Cu₃CoO₆ in No. 65 | r²SCAN+U | reflectivity for light of wavelength 450 nm 43 % | reflectivity for light of wavelength 550 nm 44 % | reflectivity for light of wavelength 633 nm 44 % | reflectivity for light of wavelength 650 nm 44 %
KIn₂PaCl₈ in No. 10 | r²SCAN+rVV10 | E_form -1.78 eV per atom
La₂PdPtAl₂ in No. 26 | r2SCAN | σ_abs/V for a small spherical nanoparticle in water at λ = 400–700 nm 18 μm²/μm³ | σ_abs/V for a small spherical nanoparticle in water at λ = 700–1350 nm 4.7 μm²/μm³
Rb₂PbHgI₆ in No. 1 | r²SCAN+rVV10 | V/N 45.6 A^3/atom
TaV₄Mn₅ in No. 123 | r2SCAN | E_form -0.18 eV per atom
K₂Fe₂NpO₆ in No. 8 | HSE06 | largest absolute integrated magnetization in any Fe atomic sphere 3.48 μ_B | largest absolute integrated magnetization in any Np atomic sphere 1.13 μ_B | largest absolute integrated magnetization in any O atomic sphere 0.14 μ_B
Mo₅B₃ in No. 140 | r2SCAN | Im ε_inter at ħω = 0.5 eV 122 | Im ε_inter at ħω = 0.75 eV 83 | Im ε_inter at ħω = 1 eV 52 | Im ε_inter at ħω = 1.25 eV 34 | Im ε_inter at ħω = 1.5 eV 23 | Im ε_inter at ħω = 2 eV 17
MnTaTe₄ in No. 12 | r²SCAN+rVV10 | plasma frequency 2.72 eV | rms Fermi velocity ⟨v_F²⟩^(1/2) 4.58 ×10⁵ m/s | ρ·λ 32.6 ×10⁻¹⁶ Ω m² | minimum plasma frequency 1.96 eV | largest intraband plasma frequency 3.14 eV | best-axis ρλ 25.8 ×10⁻¹⁶ Ω m²
Y₈CSe₃S₃ in No. 166 | r2SCAN | σ_abs/V for a small spherical nanoparticle in water at λ = 400–700 nm 34 μm²/μm³ | σ_abs/V for a small spherical nanoparticle in water at λ = 700–1350 nm 8.1 μm²/μm³
Hf₂V₄Cu₃C₃ in No. 15 | r2SCAN | V_zz at the Hf nucleus 14.9 ×10²¹ V/m² | electric field gradient asymmetry η at the hafnium nucleus 0.24 | abs(C_Q) for Hf 1217 MHz | highest Hf NQR frequency 259 MHz
Ni₂FePaO₆ in No. 146 | r²SCAN+U | valence-band effective DOS at 300 K 1e+20 cm^-3 | E(VB) − E(VB−1) in the spin channel of the valence-band maximum 0.36 eV | splitting between the highest spin-up and highest spin-down valence states 0.18 eV
LiSrTeI in R-3m | r²SCAN+rVV10 | energy separation ΔE to the next valence band 0.00 eV